DFT results

HgCd<sub>2</sub> (I4/mmm) was studied in r²SCAN+rVV10, where its shear modulus G equals 13 GPa and its Young's modulus E equals 37 GPa.
Within r²SCAN, NaNi<sub>6</sub>O<sub>12</sub> (P-31m) is found to have a cell volume per atom of 11.3 Å^3/atom.
V<sub>2</sub>O<sub>5</sub> (P4/n) (temperature: 900, bands: hse06, carriers: electrons, doping: 19) was studied in AMSET without the carriers' screening of phonons (r²SCAN's bands fitted to HSE06's, with spin-orbit coupling), where its AMSET thermopower at n = 10¹⁹ cm⁻³ and T = 900 K equals -492 μV/K, its maximum n-type power factor at 900 K (AMSET) equals 5.7 μW/(cm K²), its peak n-type thermoelectric power factor S²σ at 900 K along the most favorable axis, from AMSET equals 8.5 μW/(cm K²), its thermoelectric power factor (PF) anisotropy ratio, best/worst axis, with electron doping optimised for the best axis (AMSET, T = 900 K) equals 269.1 and its peak n-type ZT at 900 K with an assumed lattice thermal conductivity equals 0.41.
Ni<sub>5</sub>Ti<sub>3</sub>O<sub>12</sub> (R3) was studied in r²SCAN+U, where its B<sub>0</sub> equals 202 GPa.